{"compound": "RuAl2", "space_group": "I4/mmm", "method": "SCAN", "formation energy [eV/atom]": -0.83}
{"compound": "KCuBi2O2Se2", "space_group": "P-4m2", "method": "DFT (PBEsol)", "formation energy [eV/atom]": -0.61}
{"compound": "Sn3Zn3Se5Te", "space_group": "P4mm", "method": "BLYP", "remark": "doubtful: it includes the strain energy of another functional's geometry", "formation energy [eV/atom]": -0.37}
{"compound": "HfZrTi2Si8", "space_group": "Pm", "method": "LAK", "remark": "doubtful: it includes the strain energy of another functional's geometry", "formation energy [eV/atom]": -0.44}
{"compound": "Al5PAs2Sb2", "space_group": "I-4m2", "method": "rSCAN", "formation energy [eV/atom]": -0.47}
{"compound": "Rb3ScF6", "space_group": "Fm-3m", "method": "HSE06 hybrid DFT", "formation energy [eV/atom]": -3.41}
{"compound": "CdHg5S5Se", "space_group": "P3m1", "method": "vdW-DF3-opt2", "formation energy [eV/atom]": -0.26}
{"compound": "Nb7W6O30", "space_group": "P3", "method": "BLYP", "formation energy [eV/atom]": -2.53}
{"compound": "BaLiBi", "space_group": "P63/mmc", "method": "r2SCAN meta-GGA", "formation energy [eV/atom]": -1.03}
{"compound": "monoclinic lanthanum tantalate", "method": "r2SCAN meta-GGA", "formation energy [eV/atom]": -3.57}
{"compound": "Mg4Au3Pb", "space_group": "R-3m", "method": "r2SCAN meta-GGA", "formation energy [eV/atom]": -0.44}
{"compound": "BaGa2Te4", "space_group": "Cccm", "method": "DFT-LDA", "remark": "doubtful: it includes the strain energy of another functional's geometry", "formation energy [eV/atom]": -0.74}
{"compound": "MgYNi2", "space_group": "P63/mmc", "method": "r2SCAN meta-GGA", "formation energy [eV/atom]": -0.25}
{"compound": "Pt2CuZn", "space_group": "Pmmm", "method": "TM", "formation energy [eV/atom]": -0.37}
{"compound": "W2PtCo2Si4", "space_group": "P3m1", "method": "DFT (PBEsol)", "formation energy [eV/atom]": -0.19}
{"compound": "BiInTe3", "space_group": "R3m", "method": "r2SCAN+D3(BJ)", "formation energy [eV/atom]": -0.32}